Simulation summary

With PET-OMAD-S+D3(BJ) (machine-learned potential), we obtain for CaMgAgAlS4 (I-4) a shear modulus (Hill average) of 9.96 GPa, a Young's modulus (Hill average) of 28.33 GPa, a highest zone-centre vibration of the computed cell of 431.6 cm⁻¹, a Poisson's ratio (Hill average) of 0.423, a longitudinal speed of sound in a polycrystal of 4.970 km/s and a transverse speed of sound in a polycrystal of 1.817 km/s.
Calculations on Mo2Co3Cu (P-6m2) with MACE-MPA-0 (machine-learned potential) yield a shear modulus (Hill average) of 46.32 GPa, a Young's modulus (Hill average) of 128.8 GPa, an elastic constant C11 of 258.8 GPa, an elastic constant C12 of 206.2 GPa, an elastic constant C13 of 128.0 GPa and an elastic constant C33 of 322.5 GPa.
Calculations on CaAgRhH6 (F-43m) with PET-OMAD-S (machine-learned potential) yield a shear modulus (Hill average) of 28.56 GPa, a Young's modulus (Hill average) of 74.63 GPa, an elastic constant C11 of 96.31 GPa, an elastic constant C12 of 48.13 GPa, an elastic constant C44 of 32.01 GPa and a Poisson's ratio (Hill average) of 0.306.
With SevenNet-0 (machine-learned potential), we obtain for RbLi2Sb (Amm2) a shear modulus (Hill average) of 8.10 GPa, a Young's modulus (Hill average) of 21.44 GPa, a Poisson's ratio (Hill average) of 0.325, a longitudinal speed of sound in a polycrystal of 3.196 km/s, a transverse speed of sound in a polycrystal of 1.629 km/s and an elastic Debye temperature of 174.7 K.
With SevenNet-0 (machine-learned potential), we obtain for CaO3 (Aea2) a shear modulus (Hill average) of 25.87 GPa, a Young's modulus (Hill average) of 69.00 GPa, a Poisson's ratio (Hill average) of 0.334, a longitudinal speed of sound in a polycrystal of 6.041 km/s, a transverse speed of sound in a polycrystal of 3.019 km/s and an elastic Debye temperature of 430.2 K.
Calculations on ordered Mg0.25Cd0.25Zn0.5O (P3m1) with PET-OMat-S+D3(BJ) (machine-learned potential) yield a shear modulus (Hill average) of 31.99 GPa, a Young's modulus (Hill average) of 87.95 GPa, an elastic constant C11 of 157.8 GPa, an elastic constant C12 of 90.50 GPa, an elastic constant C13 of 94.91 GPa and an elastic constant C33 of 177.9 GPa.
With PET-OMAD-S (machine-learned potential), we obtain for HfSnO4 (P21/m) a shear modulus (Hill average) of 63.15 GPa, a Young's modulus (Hill average) of 166.6 GPa, a Poisson's ratio (Hill average) of 0.319, a longitudinal speed of sound in a polycrystal of 5.210 km/s, a transverse speed of sound in a polycrystal of 2.688 km/s and an elastic Debye temperature of 397.7 K.
Calculations on Li6H5F (C2/m) with PBEsol yield a shear modulus (Hill average) of 44.54 GPa, a Young's modulus (Hill average) of 98.79 GPa, a highest zone-centre vibration of the computed cell of 1039 cm⁻¹, an energy of mixing from LiF and LiH in the Fm-3m structure of 12.19 meV/atom, a Poisson's ratio (Hill average) of 0.109 and a longitudinal speed of sound in a polycrystal of 9.422 km/s.
With PBEsol, we obtain for Ra3BaO4 (Cmmm) a shear modulus (Hill average) of 33.44 GPa, a Young's modulus (Hill average) of 86.75 GPa, a Poisson's ratio (Hill average) of 0.297, a longitudinal speed of sound in a polycrystal of 3.760 km/s and a transverse speed of sound in a polycrystal of 2.020 km/s.
With PET-OMAD-S (machine-learned potential), we obtain for Ti3InZn2 (P4/mmm) a shear modulus (Hill average) of 50.47 GPa, a Young's modulus (Hill average) of 131.5 GPa, an elastic constant C11 of 154.2 GPa, an elastic constant C12 of 82.72 GPa, an elastic constant C13 of 95.63 GPa and an elastic constant C33 of 145.7 GPa.
Calculations on MgCdHgSe3 (P-4m2) with PET-OMAD-S (machine-learned potential) yield a shear modulus (Hill average) of 13.44 GPa, a Young's modulus (Hill average) of 36.92 GPa, an elastic constant C11 of 71.67 GPa, an elastic constant C12 of 32.17 GPa, an elastic constant C13 of 43.28 GPa and an elastic constant C33 of 55.88 GPa.
With PET-OMat-S (machine-learned potential), we obtain for Ta3Si2 (P4/mbm) a shear modulus (Hill average) of 112.2 GPa, a Young's modulus (Hill average) of 285.0 GPa, an elastic constant C11 of 349.9 GPa, an elastic constant C12 of 140.4 GPa, an elastic constant C13 of 141.8 GPa and an elastic constant C33 of 309.4 GPa.